Simulation summary

| Crystal | Symmetry | Case | Method | Remark | Result |
|---|---|---|---|---|---|
| ordered Hf₀.₅Zr₀.₅O₂ | Pc, no. 7 | point defect Cu_Hf, polar orthorhombic phase, Hf and Zr in alternate (001) planes, charge -1, spin 1, about C1 symmetry, nucleus: Cu with 5 O at 1.93 to 2.09 Å, part of the defect and with the most spin | r2SCAN on HSE06 geometries | transition-metal guests' couplings missed their lab check; much of the isotropic part may be the PAW potential's error; the orbital term is left out, and may be large | ⁶³Cu isotropic hyperfine constant -235 MHz |
| alpha-Al2O3 | R-3c | interstitial Cu, charge 0, spin 1/2, about C1 symmetry, nucleus: Cu with 6 O at 2.01 to 2.35 Å and 2 Al at 2.12 to 2.28 Å, part of the defect, 2.12 Å from the atom with the most spin | DD-PBE0 on HSE06 geometries | transition-metal guests' couplings missed their lab check; this charge is never the stable one | ⁶³Cu isotropic hyperfine constant 2681 MHz; dipolar ⁶³Cu hyperfine coupling A_dip (A∥ = A_iso + 2A_dip) 72.7 MHz |